Simulation summary

We ran r2SCAN on rhombohedral Lu2Co7 [#166] and found that its E_above_hull is 14 meV per atom, its density of states at the Fermi energy is 0.77 per eV per atom and its bare linear specific-heat coefficient γ_b is 16.38 mJ/(mol K²). When the 197Au Mössbauer effect in orthorhombic Na4AuTl [#69] is calculated with r2SCAN, the Au quadrupole splitting is -3.85 mm/s, the Au-site V_zz is -36.3 ×10²¹ V/m² and the (V_xx − V_yy)/V_zz at the Au site is 0.03. We ran r2SCAN with HSE06 band edges on Cl on the O site in orthorhombic RbOH·H2O [#36] (site 4a at 0 0.16 0.49, in the growth that favours it most) and found that its formation energy (E_F = E_g/2) is 0.71 eV. We ran r2SCAN on Pd4Au4Sn [I4/mmm] and found that its Au-site V_zz is -8.76 ×10²¹ V/m² and its (V_xx − V_yy)/V_zz at the Au site is 0.57. When tetragonal ZnAu2F8 [#124] is calculated with r2SCAN, the Au-site V_zz is -23.8 ×10²¹ V/m² and the (V_xx − V_yy)/V_zz at the Au site is 0.15. When monoclinic CsZnFe2Cl8 [#12] is calculated with HSE06, the calculated E_g is 0.39 eV. We ran r2SCAN on the 193Ir Mössbauer spectrum of Ba3AcIr2O9 [P63/mmc] and found that its Ir quadrupole splitting is 4.75 mm/s, its Ir-site V_zz is 30.8 ×10²¹ V/m² and its (V_xx − V_yy)/V_zz at the Ir site is 0.00. When Sm2SCl4 [C2/c] is calculated with r2SCAN, the polaron effective mass m*_p (electron) is 5.4 mₑ. When tetragonal LaFeGe3 [#107] is calculated with r2SCAN + spin-orbit coupling, the anisotropy constant K is -0.13 MJ/m³ and the magneto-crystalline anisotropy energy E_MCA is -0.078 meV per magnetic atom. We ran r2SCAN + spin-orbit coupling on tetragonal BaFeF6 [#139] and found that its orbital moment per Fe atom (M ∥ c) is 0.016 μ_B and its μ_orb of Fe (spins ∥ a) is -0.004 μ_B. When a neutral missing Ho atom in tetragonal HoTiGe [#129] (Ho-rich) is calculated with r2SCAN (remark: ends as Ti on Ho's site beside a vacancy of Ti), the formation energy is 3.44 eV. When P21 HfZrO4(001) [ferroelectric hafnia (100)] on R3m Sb2TeSe2(0001) is calculated with r2SCAN+rVV10, the interface dipole Δ is 0.21 eV.